TaNb2P3 (space group #8), Cm site ordering, fraction of unlike pairs = 50% by PBE (remark: doubtful: it includes the strain energy of another functional's geometry) => relative energy vs. the Cm ordering with 25% heteroatomic pairs -0.251 meV atom⁻¹
Nb3AsP2 (space group #8), Cm site ordering, fraction of unlike pairs = 50% by PBEsol => relative energy vs. the Cm ordering with 25% heteroatomic pairs 3.248 meV atom⁻¹